Calculated properties

Crystal & System & Method & Result \\
\hline
[Cu(H₂PO₄)₃(H₂O)₂]⁻ anion in water & square pyramidal, doublet, ligand bound by 3 phosphoryl O, protonated at phosphoryl O ×6; ligand, in any protonation state: phosphate & B3LYP-D4/C-PCM with no outer waters & d(O–H) of the most positively charged hydrogen 0.972 Å; E_ZPE 435.9 kJ/mol; coordination number of Cu 5 \\
Hf(C₂H₃NO₂)(OH)₄²⁻ (aq) & distorted octahedral, singlet, ligand bound by 1 O on N and 1 carbonyl O; ligand, in any protonation state: acetohydroxamate & B3LYP-D4/C-PCM with no outer waters & d(O–H) of the most positively charged hydrogen 0.967 Å; E_ZPE 268.8 kJ/mol; coordination number of Hf 6 \\
[Mn(H₃SiO₄)₂(H₂O)₄] in water & octahedral, sextet, ligand bound by 2 O, protonated at O ×6; ligand, in any protonation state: silicate & B3LYP-D4/C-PCM with no outer waters & d(O–H) of the most positively charged hydrogen 0.971 Å; E_ZPE 505.2 kJ/mol; coordination number of Mn 6 \\
aqueous [Ce(P2O7)(H2O)6]⁻ & square antiprismatic, doublet, ligand bound by 2 phosphoryl O; ligand, in any protonation state: pyrophosphate & B3LYP-D4/C-PCM with no outer waters & d(O–H) of the most positively charged hydrogen 0.970 Å; E_ZPE 453.1 kJ/mol; coordination number of Ce 8 \\
[Au(HSO₄)(H₂O)] in water & linear, singlet, ligand bound by 1 sulfuryl O, protonated at sulfuryl O; ligand, in any protonation state: sulfate & B3LYP-D4/C-PCM with no outer waters & d(O–H) of the most positively charged hydrogen 0.975 Å; E_ZPE 140.0 kJ/mol; coordination number of Au 2 \\